Computed values

near-interfacial C_i defect in the SiO$_2$-on-4H-SiC(1$\bar{1}$00) structure, 0.9 Å into the 4H-SiC from interface 1, bonded to 3 C at charge +2, bonded to 3 C + 1 Si at charge -2 / DFT (r2SCAN) (remark: one site in one model; one charge is only metastable; includes a wider rearrangement of the stack; the defect moves or rebonds away from this site; the same calculation in HSE06 missed its lab check) / ε(-1/-2) − E$_{VBM}$, 4H-SiC: 3.02 eV
substitutional Si on the C site near the Al$_2$O$_3$/4H-SiC(0001) interface, 5.8 Å into 4H-SiC from interface 2 (C face, (000$\bar{1}$), 4H-SiC/Al$_2$O$_3$), site bonded to 4 Si / HISS (remark: one site in one model; the same calculation in HSE06 missed its lab check) / ε(+1/0) − E$_{VBM}$, 4H-SiC: 0.47 eV